## Bi<sub>2</sub>Sb<sub>2</sub>S<sub>3</sub>Te<sub>3</sub>, Ti<sub>Sb</sub> (6-fold site) in a sheet, 1/4 substitution
WC results
remark: doubtful
total spin magnetic moment of the cell: 0.994 μ_B

## Pb<sub>2</sub>TiBeCa (space group P4/nmm), (100) facet, 6.7 Å thin film
DFT-PBE results
E<sub>vac</sub> − E<sub>F</sub>: 3.8 eV

## Ta6SnPb (space group Pm-3), In substituting for Pb, 1 in 4
DFT-PBEsol results
energy of substitution: -0.5 eV

## WMoS2Se2 (space group P3m1), Re substituting for Mo, 1 in 4
SCAN results
remark: doubtful: it includes the strain energy of another functional's geometry
energy of substitution: 2.1 eV

## AlAs6GaIn4 (space group P1, No. 1), Al_In⁰ center (site 3 of 4), periodic cell with 24 atoms
DFT (LDA) results
mean outward relaxation of the nearest neighbours around the defect: -0.114 Å
maximum host-atom displacement Δr<sub>max</sub>: 0.126 Å

## Al2NP (space group R3m), (11-20) surface, 5.2 Å film
PET-OMAD-S (machine-learned potential) results
surface formation energy: 0.9 J/m^2

## SiGe (space group Cm), As substituting for Ge (site 3 of 6), 1 in 18
DFT-PBEsol results
remark: doubtful
energy of substitution: 0.3 eV

## bcc iron, (110) facet, 8.0 Å thin film
DFT-PBE results
avg. NN distance r<sub>NN</sub>: 2.454 Å
slab thickness between the outermost nuclei: 6.049 Å
minimum nearest-neighbour distance: 2.454 Å

## ordered AlAs<sub>0.8</sub>Sb<sub>0.2</sub> (space group I-4m2)
DFT-r2SCAN results
calculated bandgap energy: 1.5 eV

## Sn<sub>4</sub>As<sub>3</sub> (space group R-3m), (10-11) facet, 7.2 Å thin film
PET-OMat-S (machine-learned potential) results
surface formation energy: 0.4 J/m^2

## KNaGeF6 (space group F-43m), O substituting for F, 16.7% O
PBE+D3(BJ) results
total spin magnetic moment of the cell: 1 μ_B
maximum atom-resolved spin moment: 0.754 μ_B

## CaH2O2 (space group P-3m1), sheet, 1 layer
revPBE+D3(BJ) results
VBM depth below vacuum: 4.8 eV